[r²SCAN+rVV10] Im-3m Nb(110) on P-3m1 CaMg2As2(10-11): closest atomic contact across the interface = 2.72 Å, interface dipole potential = 2.27 eV
[r²SCAN+rVV10] FeS2(100) covered by Pt(100): closest atomic contact across the interface = 2.22 Å, interface dipole potential = 1.02 eV